Crystal & Space group & System & measured & Method & Remark & Calculated energy gap [eV] \\
\hline
MgMnSn & P4/nmm & no spin & - & v2-sregTM & - & 0.00 \\
D019 MoCo3 & - & - & - & PBEsol+SOC & - & 0.00 \\
P2-NaCoO2 & - & shear strain of +1.5% between the [1-100] and [0001] directions & - & B3PW91 & - & 4.04 \\
Zr2InN & P63/mmc, hexagonal & +1.6% biaxial (0001) strain at constant perpendicular cell length & - & HSE06 hybrid DFT & - & 0.00 \\
Mn3Fe3PdNi & Cmcm, orthorhombic & - & - & MS-PBEl & - & 0.00 \\
TaS2 & Pa-3, cubic & - & - & HISS+SOC & - & 0.00 \\
Pd3Sn & Fm-3m & on the lattice of Cu3Sn & - & DFT (PBEsol) & - & 0.00 \\
In5GaP3Sb3 & P3m1, trigonal & -1.2% [0001] uniaxial strain & - & r2SCAN meta-GGA & - & 0.00 \\
CrMn2Co & Fm-3m, cubic & +2.4% biaxial (110) strain at constant perpendicular cell length & - & r2SCAN meta-GGA & - & 0.00 \\
Bi3S3O2 & I4/mmm, tetragonal & at p = 4 GPa & - & DFT-LDA & doubtful: the gap is so narrow that the bands may be crossed or inverted & 0.12 \\
Mo5Co3Ni2 & Cm & at 10 GPa & - & vdW-DF2 & - & 0.00 \\
AgPS & Pnma, orthorhombic & shear strain of +3% between the [010] and [100] directions & - & TM & - & 0.20 \\
InSb4S7 & P-3m1, trigonal & - & - & optPBE-vdW & - & 0.00 \\
InSb & Pmna, orthorhombic & - & InSb (sphalerite, F-43m): band gap 0.18 eV (at Γ) & r2SCAN meta-GGA & - & 0.00 \\
C7H5Sb & Pc, monoclinic & - & - & HISS+SOC & - & 1.91 \\
TiRh3 & Pm-3m & +1.8% shear strain between [110] and [001] & unstrained TiRh3 (Pm-3m): band gap 0 eV (a metal, no gap) & HLE17 & - & 0.00 \\
PdPt6Sn4 & P3m1 & - & - & GAM & - & 0.00 \\
C26H10F4S4 & P21/c, monoclinic & at p = 2 GPa & - & HSE06+D3(BJ) & doubtful: the cell isn't fully relaxed & 2.60 \\
ScAu2Zn & Fm-3m, cubic & - & - & HSE06 hybrid DFT & - & 0.00 \\
Pb4Si3 & R3m, rhombohedral & - & - & HSEsol & - & 0.00 \\
ordered RbTa0.25Nb0.75N2 & P-4, tetragonal & in the K4TaNb3N8 lattice & - & HSE06 hybrid DFT & - & 3.08 \\
WGe2 & I4/mmm, tetragonal & +3.6% biaxial (001) strain at constant perpendicular cell length & - & HSE06 hybrid DFT & - & 0.00 \\
TiSnS4 & P2/m, monoclinic & - & - & rVV10 & - & 0.00 \\
Ca4Pd3Zn & Pmm2, orthorhombic & - & - & HSE06 hybrid DFT & - & 0.00 \\